We ran r2SCAN + spin-orbit coupling on n-type conduction in trigonal Sr₃Te₂S (P3̄m1) and found that its Seebeck coefficient S at T = 900 K and doping concentration 1e+18 cm⁻³ is -632 μV/K, its Seebeck coefficient S at T = 900 K and doping concentration 1e+19 cm⁻³ is -434 μV/K, its Seebeck coefficient S at T = 900 K and doping concentration 1e+20 cm⁻³ is -241 μV/K and its Seebeck coefficient S at T = 900 K and doping concentration 1e+21 cm⁻³ is -81 μV/K.